Computed values

HSE06 hybrid DFT gives a Be–Be defect pair (Be_B–Be_B) in cubic boron nitride (charge -1, spin 1/2, about C2v symmetry, nucleus: N with 4 B at 1.55 to 1.57 Å, 2.47 Å from the atom with the most spin, mean of 4 alike) a ¹⁴N isotropic hyperfine coupling constant of 2.11 MHz, a ¹⁴N anisotropic hyperfine constant b (A∥ = a + 2b) of 1.95 MHz, a ¹⁴N quadrupole coupling constant e²qQ/h of 0.26 MHz, an EFG asymmetry parameter η of 0.77, a ∫(ρ↑ − ρ↓) dV over the atom's Voronoi cell of 0.029 electrons and a N_s↑ − N_s↓ in the atom's PAW sphere of 0.001 electrons.